DFT results

Compound	Symmetry	System	Method	Remark	Result
Cu2Al3	P-3m1	free-standing 0.43 nm diameter [0001] nanowire, 5 atoms per repeat, as Al3Cu2, 300 K, current along the wire	RPBE on rescaled r2SCAN geometries	not checked against measurements	ballistic Landauer conductance 1.97 G₀; G_ballistic/A 1.01 ×10¹⁵ S/m²; specific ballistic conductance (G/A) divided by its bulk value 1.64; ratio of electrical conductivity to that of the bulk for a common constant relaxation time 0.866
bare β-Si3N4(0001)	-	F atom (in F4Mo; bonded to Mo; F-Mo 1.83 Å; one of 2 alike) of reacted MoF6 (split into F3Mo (on N) and 3 × F (on Si)), coverage 0.67 per nm²	PBEsol ΔSCF on r2SCAN+rVV10 geometries	not checked against measurements; the surface is metastable, as it has a lower form; other products may be lower; less sure, as electrons probably drifted into a level that the hole pulls down	F 1s BE shift (reference: F attached to Mo in MoF6 vapor) -1.97 eV